Formula & Space group & System & Functional & Remark & Result \\
\hline
ferroelectric lithium metatantalate & - & gadolinium substitutional on tantalum (Gd_Ta) & r2SCAN with HSE06 band edges & - & ZPL energy for electron capture by the +2 charge state 3.94 eV; dFC (electron capture, initial charge state +2) 3.34 eV; mean phonon energy ħω for electron capture at q = +2 46 meV; lower-bound Huang-Rhys factor for capture of an electron by the defect with charge +2 73.0; classical electron capture barrier ΔEb (initial charge +2) 0.03 eV \\
zinc blende ZnS & F-43m & hafnium substitutional on zinc (Hf_Zn) & HSE06 & - & ZPL energy for hole capture by the +1 charge state 2.14 eV; relaxation energy for hole capture in charge state +1 0.36 eV; mean phonon energy ħω for hole capture at q = +1 35 meV; S (Huang–Rhys, lower bound) for h⁺ capture at q = +1 10.2; classical NMP hole-capture barrier (initial charge state +1) 2.20 eV; vertical emission energy for radiative hole capture by the +1 state 1.78 eV \\
wurtzite cadmium(II) selenide & - & nickel substitutional on cadmium (Ni_Cd) & r2SCAN+rVV10 with HSE06 band edges & this method missed its lab check on levels & ZPL energy for electron capture by the +1 charge state 1.33 eV; dFC (electron capture, initial charge state +1) 0.23 eV; mean phonon energy ħω for electron capture at q = +1 20 meV; lower-bound Huang-Rhys factor for capture of an electron by the defect with charge +1 11.6; classical electron capture barrier ΔEb (initial charge +1) 1.30 eV; PL band width W(300 K) for electron capture by the +1 state 0.26 eV \\
Zn7MgSe8 & F-43m & palladium substitutional on magnesium (Pd_Mg), an ordered alloy & HSE06 & - & ZPL energy for hole capture by the -1 charge state 1.39 eV; relaxation energy for hole capture in charge state -1 0.23 eV; mean phonon energy ħω for hole capture at q = -1 23 meV; S (Huang–Rhys, lower bound) for h⁺ capture at q = -1 10.0; classical NMP hole-capture barrier (initial charge state -1) 1.47 eV; vertical emission energy for radiative hole capture by the -1 state 1.16 eV \\